DFT results

- TmNi₂Al₃ (0001) (space group P6/mmm), terminated by Tm₂Al₆ over TmNi₆Al₃: r²SCAN WF 4.35 eV
- MgHg₂S₃ (010) (space group Cmc2₁), terminated by S over MgHg₂S₂, from the bulk band edges: r2SCAN+rVV10 ionization potential (IP) 6.24 eV
- Sr₂AgCuO₄ (111) (space group P4/mmm), terminated by O over Sr₂AgCuO₂: r²SCAN surface energy σ 0.87 J/m^2
- La2NiRuO6 (space group P21/c): r²SCAN E_above_hull 0.0 meV atom⁻¹, E_coh per atom 6.10 eV atom⁻¹, crystallographic density D_x 7.23 g cm⁻³